Q: What does PET-MAD-S 1.6 (machine-learned potential) give for MgZn2O3 (P3m1)?
A: The volume is 11.8 Å³ per atom.